Simulation summary

crystal & space group & functional & shear modulus [GPa] & Young's modulus [GPa] \\
\hline
TlSi24As8 & P-3m1 & r²SCAN & 19 & 49 \\
Sn4As2Se & R-3m & r2SCAN+rVV10 & 31 & 78 \\
HgMoO4 & C2/c & r²SCAN & 34 & 88 \\
Ti2Ni3Pd3 & P6_3/mmc & r²SCAN & 96 & 249 \\
Rb32AcTi7O31F & P1 & r²SCAN & 11 & 31 \\
Nb31VGe15B & Cm & r²SCAN & 102 & 259 \\
SrCu9Si4 & I4/mcm & r²SCAN & 77 & 195 \\
tolovkite (IrSbS) & P2_13 & r2SCAN+rVV10 & 99 & 246 \\
Pd3Au3Hg2Cd5 & C2/m & r²SCAN & 18 & 51 \\
MgMoTeO6 & P21212 & r2SCAN+rVV10 & 37 & 94 \\
Zr3As & Cmcm & r²SCAN & 53 & 138 \\
Zr19MoSb12N3Te & P312 & r²SCAN & 58 & 150 \\
CaLaMgPN4 & I-4 & r²SCAN & 48 & 129 \\
Fe2VAl & P4/mmm & r²SCAN & 165 & 401 \\
Sc6Rh16Si7 & Fm-3m & r²SCAN & 63 & 170 \\
LiYHf5Zr10O30 & P1 & r²SCAN & 86.6 & 225 \\
Th2Au2In & P4/mbm & r²SCAN & 30 & 83 \\
Ba4Mn4VO3(PO4)(P2O7)3 & P1 & r2SCAN+U & 26 & 68 \\
InGaTa4Te4 & P2/m & r²SCAN & 11 & 28 \\
BaLaZr3Os2SnS & P4/nmm & r²SCAN & 44 & 113 \\
Pb3Ru3O10 & I4_1/amd & r²SCAN & 86 & 216 \\
NaCaSn3GeAs4 & Pm & r2SCAN+rVV10 & 35 & 86 \\
W2Pt4Cu & I4/mmm & r²SCAN & 114 & 299 \\
Zr8Co7Bi8 & F-43m & r²SCAN & 64 & 162 \\